Simulation summary

[hybrid DFT (HSE06)] rhombohedral BiFeO3 in R3c, +2% (10-10) biaxial strain: c = 14.26 Å, ρ_calc = 8.073 g cm⁻³, avg. NN distance rNN = 1.986 Å, shortest O–X distance (X in the first shell) = 1.933 Å, longest O bond length in the first coordination shell = 2.690 Å, (10-10) out-of-plane strain = -1.441 % [lab value: unstrained BiFeO3 (R3c): density = 8.31 g/cm³ (polycrystal, pycnometer); unstrained BiFeO3 (rhombohedral R3c): a = 5.58, c = 13.874 Å (powder, XRD Rietveld)]
[PET-OMat-S (machine-learned potential)] Zr2MoSi6 in C222: VRH shear modulus G = 100.6 GPa, Young's modulus E in the Hill approximation = 243.6 GPa, polycrystalline Poisson's ratio ν (Hill average) = 0.211, longitudinal wave speed cL in a polycrystal = 7.188 km s⁻¹, aggregate shear-wave velocity VS = 4.351 km s⁻¹, θD from elastic constants = 574.0 K
[DFT (LDA)] Ti7Mo in P4/mmm: density of states within about 0.2 eV of the Fermi energy = 1.785 states/eV per atom
[OFR2] Ba2SrNa in P4mm, in the unit cell of Ba2SrCa: calculated electronic band gap = 0.00 eV
[DFT (LDA)] Cu2Ga2SeSTe2 in C2: highest phonon frequency at q = 0 for the cell used in the calculation = 325.7 1/cm
[rev-vdW-DF2] PtIr2Cu3 in P-6m2: volume = 13.5 Å^3/atom
[PET-OMat-S+D3(BJ) (machine-learned potential)] Na2SrI4 in C2/m: VRH shear modulus G = 5.69 GPa, Young's modulus E in the Hill approximation = 15.06 GPa, polycrystalline Poisson's ratio ν (Hill average) = 0.323, longitudinal wave speed cL in a polycrystal = 2.347 km s⁻¹, aggregate shear-wave velocity VS = 1.200 km s⁻¹, θD from elastic constants = 118.6 K
[r2SCAN+rVV10] Pb2P2Te5 in P-3m1: volume = 29.1 Å^3/atom
[DFT (PBEsol)] MgCd3Hg2Te6 in P3m1, +3.6% uniaxial strain parallel to [1-100]: volume = 34.6 Å^3/atom
[DFT (PBEsol)] SrAl in P63/mmc: bulk resistivity at room temperature = 38.6 uOhm cm
[MVS] K2LuAlO4 in P2/m: hole eff. mass (directional harmonic avg.) = 1.418 mₑ
[r2SCAN+SOC] TiSn3S6Te2 in P3m1 (remark: doubtful: it includes the strain energy of another functional's geometry): E_f = -0.59 eV per atom